Calculated properties

SiHI2 adsorbed at Ni/Si-terminated NiSi(111) with 0.6 nm⁻² of pre-adsorbed iPr-dad, 1.54 nm² cell, iPr-dad: 1,4-diisopropyl-1,4-diazabutadiene | rev-vdW-DF2 (remark: this method missed its lab check on clean surfaces; an adsorbed state may be short-lived; the clean surface's cell may differ in width) | change in adsorption energy relative to the clean surface (positive = weaker binding) 0.01 eV
(110) facet of CuCl, ligand transfer Cl* + Htfac → tfac* + HCl (tfac = trifluoroacetylacetonate), which hands tfac to a top Cu atom (originally bonded to 3 Cl), lateral cell area of 1.60 nm² | r²SCAN+rVV10 (remark: this method missed its lab check on barriers; includes a rearrangement after desorption; no saddle was found; the whole slab distorted, so it may not be the real surface) | overall barrier including desorption (largest rise from any state to a later one) 2.09 eV
CO at Al-terminated ZrAl3(110) (D0₂₃ phase) | detailed balance with unit sticking on optB88-vdW//rev-vdW-DF2 (remark: the same calculation in rev-vdW-DF2 missed its lab check on binding energies) | log10 of the desorption rate constant in s⁻¹ at 200 °C 5.3 | log10 of the desorption rate constant in s⁻¹ at 300 °C 7.0 | log10 of the desorption rate constant in s⁻¹ at 400 °C 8.3
N diffusion along the coincidence-site-lattice interface between Cu(111) and Ru(0001), 13:12 coincidence cell, rotation angle 16.1°, Ru strained by -2.7% and -2.7% | DFT-r2SCAN (remark: this method missed its lab check; an idealized interface; metastable, as the host can rebuild around the defect) | Ea along [-101], with any defect formation energy included 1.24 eV | Ea along [1-21], with any defect formation energy included 1.24 eV | activation energy in the easiest direction minus the bulk value 0.16 eV | activation energy in the easiest direction minus the bulk value, plus the segregation energy -1.55 eV
quartz (SiO2) (P3221), B atom occupying a Si lattice site (BSi), optimal growth conditions for doping, B at -4.7 eV and Si at -6.86 eV on a chemical-potential scale where the pure elements are 0 | r²SCAN with HSE06 band edges + a polaron self-interaction correction (remark: not checked against measurements) | formation energy in the 0 charge state with the Fermi level at the valence band maximum 1.48 eV
WSi2 (I4/mmm), free-standing (110) nanofilm (thickness 1.14 nm), 5 layers of atoms, upper face decorated with ordered nitrogen adatoms at an areal density of 5.6 nm⁻² | DFT-r2SCAN (remark: this method missed its lab check on elements' work functions) | WF (avg. of top and bottom faces) 4.80 eV
vitreous InGaZnO4, reaction Ga-O + HBr → Ga-Br + H-O of one molecule with one Ga-O bond, at one typical 1.84 Å bond of the attacked GaO4 unit, leaving O shared by 2 Ga and 1 Zn, its other bonds at 115° and 122° to this one | PBE0-D3(BJ) on r²SCAN+rVV10 geometries (remark: the same calculation in r2SCAN+rVV10 missed its lab check on reaction energies; a learned potential made the glass; other bonds change too; the search is unsure in glasses with a metal; the molecule splits at another bond first; the attacked bond doesn't fully break) | energy of reaction from the separated gas molecule and glass, negative when energetically favored 1.53 eV
Sc diffusion in bulk hcp Ru | RPBE (remark: the same calculation in r2SCAN missed its lab check) | relative stability of substitutional Sc (energy above the lowest-energy Sc state there) 0.00 eV | excess energy of the Sc_Ru–V_Ru defect complex over the most favorable Sc state there 2.31 eV
gas-phase dissociative electron attachment e⁻ + ScCp2Br → ScCpBr + Cp⁻ | B2GP-PLYP-D3(BJ)//ωB97X-D3(BJ) (remark: not checked against measurements) | thermodynamic threshold (T = 0 K) 2.60 eV
amorphous In-Ga-Zn oxide (In:Ga:Zn = 4:2:3), In atom (with a share of the trapped electrons; neighbours O at 2.10, 2.13, 2.16 and 2.24 Å; nearest metal In at 2.83 Å; 2.65 Å from the defect) at interstitial H (charge -1; as a hydroxyl; nearest metals Zn at 2.4 Å, In at 2.7 Å, In at 2.8 Å, In at 2.8 Å and Ga at 3.4 Å) | DFT-r2SCAN (remark: such values missed their lab check, which had only other elements; a learned potential made the glass; it may ionize in a larger cell; metals trap two of the electrons, and in HSE06 such forms are almost never as stable as charge +1; includes a lasting rearrangement of the glass) | ¹¹⁵In nuclear quadrupole coupling constant (C_Q) 360 MHz | asymmetry ηQ of the quadrupole coupling tensor 0.07
HfN (Fm-3m), P trapped at a vacancy of N, P next to 6 Hf | PBEsol on rescaled r²SCAN geometries (remark: not checked against measurements; the small cell strains the interstitial, raising its energy) | vacancy trapping energy of interstitial phosphorus neglecting zero-point energy (positive when trapping is favorable) 5.94 eV | trapping energy of interstitial phosphorus at the vacancy (positive if trapping is favourable, including r2SCAN zero-point energy) 5.94 eV
C at the symmetric Σ5 (210)[001] tilt GB in W (bcc), interstitial solute, areal density 1.11 nm⁻² | PBEsol + SOC + Landauer transport (remark: the same calculation in r2SCAN missed its lab check on pure metals' clean boundaries; may not be converged) | ΔγGB (specific resistance change from the clean GB) 0.090 fΩ m² | area-specific resistance 1.68 fΩ m² | mean electron reflection probability 57.1 % | G/A (Landauer) 0.3392 ×10¹⁵ S/m²